First-principles data

Crystal; Case; Theory; Remark; Result
elementary step Al(acac)(CH3)2* → Al(acac)(CH3)* + CH3* on the copper (111) surface; acac: acetylacetonate; harmonic transition-state theory on optB88-vdW//rev-vdW-DF2; the same calculation in rev-vdW-DF2 missed its lab check on barriers; "200 °C forward rate constant, log10(k/s⁻¹) 4.2; 300 °C forward rate constant, log10(k/s⁻¹) 5.5; 400 °C forward rate constant, log10(k/s⁻¹) 6.4; base-10 logarithm of the per-site reverse rate constant in s⁻¹ at 300 °C and unit coverages 5.6; log10 of the probability of reaction per surface impingement from the gas at 300 °C -4.0"
SiH3Cl* scission to SiH3* + Cl* on Si-terminated IrSi (011) (axis convention b < a < c) precovered by 5.1 F nm⁻²; cell cross-section 1.57 nm^2; harmonic transition-state theory on r²SCAN+rVV10//rev-vdW-DF2; "the same calculation in rev-vdW-DF2 missed its lab check on clean surfaces' barriers; it may split as it lands"; "200 °C forward rate constant, log10(k/s⁻¹) -5.7; 300 °C forward rate constant, log10(k/s⁻¹) -2.6; 400 °C forward rate constant, log10(k/s⁻¹) -0.4"
MoO2Br2* → MoO2Br* + Br* over Si-terminated tetragonal MoSi2(112) in the presence of 4.0 N(CH3)2 per nm²; cell cross-section 1.24 nm^2; harmonic transition-state theory on optB88-vdW//rev-vdW-DF2; "the same calculation in rev-vdW-DF2 missed its lab check on clean surfaces' barriers; the surface itself rearranges; the saddle has no imaginary mode on a rigid slab; may be too fast, as any rise to the separated fragments isn't counted"; "200 °C forward rate constant, log10(k/s⁻¹) 10.0; 300 °C forward rate constant, log10(k/s⁻¹) 10.4; 400 °C forward rate constant, log10(k/s⁻¹) 10.7"
reaction Pt(CH3)2(cod)* → Pt(CH3)(cod)* + CH3* on Pt(111); cod: 1,5-cyclooctadiene; harmonic transition-state theory on rev-vdW-DF2; "this method missed its lab check on barriers; it probably has a faster way to split"; "200 °C forward rate constant, log10(k/s⁻¹) 7.6; 300 °C forward rate constant, log10(k/s⁻¹) 8.6; 400 °C forward rate constant, log10(k/s⁻¹) 9.3; base-10 logarithm of the per-site reverse rate constant in s⁻¹ at 300 °C and unit coverages 2.2; log10 of the probability of reaction per surface impingement from the gas at 300 °C 0.0"
the reaction Al(iPr-amd)(C2H5)2* → Al(C2H5)2* + iPr-amd* on Al-terminated NiAl(100); iPr-amd: N,N'-diisopropylacetamidinate; harmonic transition-state theory on r²SCAN+rVV10//rev-vdW-DF2; "the same calculation in rev-vdW-DF2 missed its lab check on barriers; a bond is so stretched that an adsorbate may be little more than its pieces"; "200 °C forward rate constant, log10(k/s⁻¹) 7.7; 300 °C forward rate constant, log10(k/s⁻¹) 8.7; 400 °C forward rate constant, log10(k/s⁻¹) 9.4"
CH3CCH* dissociating to CH3CC* + H* on Al/Cu-terminated θ-CuAl2(101); -; harmonic transition-state theory on optB88-vdW//rev-vdW-DF2; the same calculation in rev-vdW-DF2 missed its lab check on barriers; "200 °C forward rate constant, log10(k/s⁻¹) -3.6; 300 °C forward rate constant, log10(k/s⁻¹) -0.6; 400 °C forward rate constant, log10(k/s⁻¹) 1.5; base-10 logarithm of the per-site reverse rate constant in s⁻¹ at 300 °C and unit coverages 4.8; log10 of the probability of reaction per surface impingement from the gas at 300 °C -1.3"
the reaction Zn(C2H5)2* → Zn(C2H5)* + C2H5* on Ru(0001) precovered with 15.7 Zn per nm²; 1.02 nm² cell; harmonic transition-state theory on r²SCAN+rVV10//rev-vdW-DF2; "the same calculation in rev-vdW-DF2 missed its lab check on clean surfaces' barriers; may be too fast, as any rise to the separated fragments isn't counted"; "200 °C forward rate constant, log10(k/s⁻¹) 11.6; 300 °C forward rate constant, log10(k/s⁻¹) 11.6; 400 °C forward rate constant, log10(k/s⁻¹) 11.7; log10 of the probability of reaction per surface impingement from the gas at 300 °C 0.0"
reaction SiHC(CH3)(NCH3)2* → Me-amd* + SiH* on Co(0001); Me-amd: N,N'-dimethylacetamidinate; harmonic transition-state theory on r²SCAN+rVV10//rev-vdW-DF2; "the same calculation in rev-vdW-DF2 missed its lab check on barriers; its magnetic state may differ from rev-vdW-DF2's; the saddle has no imaginary mode on a rigid slab"; "200 °C forward rate constant, log10(k/s⁻¹) 11.9; 300 °C forward rate constant, log10(k/s⁻¹) 12.1; 400 °C forward rate constant, log10(k/s⁻¹) 12.2"
elementary step Ta(CH3OH)(CH3O)3(NH2)(ad) → Ta(CH3O)3(NH2)(ad) + CH3OH(ad) on ε-TaN(10-11) terminated by N atoms; -; harmonic transition-state theory on RPBE//rev-vdW-DF2; -; "200 °C forward rate constant, log10(k/s⁻¹) 10.4; 300 °C forward rate constant, log10(k/s⁻¹) 11.0; 400 °C forward rate constant, log10(k/s⁻¹) 11.4; base-10 logarithm of the per-site reverse rate constant in s⁻¹ at 300 °C and unit coverages 1.1"
the reaction HfCp2Cl2* + SiCl3* → HfCp2Cl* + SiCl4* on Si-terminated HfSi(210) (axes b < c < a); -; harmonic transition-state theory on optB88-vdW//rev-vdW-DF2; "the same calculation in rev-vdW-DF2 missed its lab check on barriers; only an estimate, as no saddle converged; further bonds break past the saddle"; "log10(kf/s⁻¹) at 200 °C, per site at unit coverages -11.7; log10(kf/s⁻¹) at 300 °C, per site at unit coverages -7.3; log10(kf/s⁻¹) at 400 °C, per site at unit coverages -4.2"
splitting of SiCl(CH3)3* into co-products SiCl(CH3)2* and CH3* on the (110) face of tungsten; -; harmonic transition-state theory on r²SCAN+rVV10//rev-vdW-DF2; "the same calculation in rev-vdW-DF2 missed its lab check on barriers; the path may rise further; a lower path, on which other bonds change too, may exist; only an estimate, as no saddle converged; further bonds break past the saddle"; "200 °C forward rate constant, log10(k/s⁻¹) 5.0; 300 °C forward rate constant, log10(k/s⁻¹) 6.1; 400 °C forward rate constant, log10(k/s⁻¹) 6.9; base-10 logarithm of the per-site reverse rate constant in s⁻¹ at 300 °C and unit coverages -6.8; log10 of the probability of reaction per surface impingement from the gas at 300 °C -3.2"
the reaction CCCHCHO* → CCCHCO* + H* on Rh(100); -; harmonic transition-state theory on rev-vdW-DF2; this method missed its lab check on barriers; "200 °C forward rate constant, log10(k/s⁻¹) 7.8; 300 °C forward rate constant, log10(k/s⁻¹) 8.8; 400 °C forward rate constant, log10(k/s⁻¹) 9.5; base-10 logarithm of the per-site reverse rate constant in s⁻¹ at 300 °C and unit coverages 6.6"
the reaction CHC* → C2* + H* on Ru/Si-terminated CsCl-type RuSi(110) precovered with 14.4 Si per nm²; 0.97 nm² cell; harmonic transition-state theory on optB88-vdW//rev-vdW-DF2; "the same calculation in rev-vdW-DF2 missed its lab check on clean surfaces' barriers; an adsorbed state may be short-lived; the barrier may be too high, as the path starts above the reactants' lowest state; the surface itself rearranges"; "200 °C forward rate constant, log10(k/s⁻¹) -5.2; 300 °C forward rate constant, log10(k/s⁻¹) -1.9; 400 °C forward rate constant, log10(k/s⁻¹) 0.5"
reaction Mo(EtCp)* + H* → Mo* + EtCpH* on Mo(110); EtCpH: 1-ethylcyclopentadiene; harmonic transition-state theory on optB88-vdW//rev-vdW-DF2; "the same calculation in rev-vdW-DF2 missed its lab check on barriers; an adsorbate's ring lies on the surface, and has nearly left its metal; the saddle is only one stage's, and another may be higher; DFT didn't follow the whole path"; "log10(kf/s⁻¹) at 200 °C, per site at unit coverages -6.8; log10(kf/s⁻¹) at 300 °C, per site at unit coverages -3.4; log10(kf/s⁻¹) at 400 °C, per site at unit coverages -0.9"
reaction of adsorbed HI with adsorbed O to give adsorbed OH and adsorbed I on the (0001) surface of Ti5Si3 terminated by both Si and Ti; -; harmonic transition-state theory on RPBE//rev-vdW-DF2; "the program warned about an electronic state; an adsorbed atom has sunk below the surface; the barrier may be far too high, as the path may not begin at the reactant's lowest pose"; "log10(kf/s⁻¹) at 200 °C, per site at unit coverages 10.0; log10(kf/s⁻¹) at 300 °C, per site at unit coverages 10.6; log10(kf/s⁻¹) at 400 °C, per site at unit coverages 10.9"
H transfer to the surface (SiH2I2* → SiHI2* + H*) on the Si-terminated NbSi2(10-12) slab with a preadsorbed Cl layer of 9.1 atoms nm⁻²; cell cross-section 1.53 nm^2; harmonic transition-state theory on rev-vdW-DF2; "this method missed its lab check on clean surfaces' barriers; the surface itself rearranges; the layer rearranges into a lower form than its reference; it may split as it lands; the layer has a lower arrangement that the search missed; counts from the reactant's rearranged layer; the top may be too high, as its layer is in a higher form than the reactant's; the search may have missed a lower arrangement of the layer; may include a further rebuilding of the surface"; "200 °C forward rate constant, log10(k/s⁻¹) -5.8; 300 °C forward rate constant, log10(k/s⁻¹) -2.5; 400 °C forward rate constant, log10(k/s⁻¹) -0.1"